DFT results

Q: What does ωB97X-D3(BJ) give for gaseous AlBr3(OMe2)⁻ (doublet, in loosely held pieces, anion of: tribromo(dimethyl ether)aluminium)?
A: The smallest Al–Br separation is 2.349 Å and the Al–O separation is 5.074 Å.

Task: estimate the PBE0-D3(BJ) result for gaseous AlBr3(SMe2).
Answer: shortest Al–Br bond distance between the central atom and a ligand 2.267 Å, maximum centre–ligand Al–Br bond distance 2.280 Å, Al-S bond length (central atom to ligand) 2.386 Å, intrinsic atomic orbital charge on the central Al 0.68 e and q_Bader(Al), central atom 2.34 e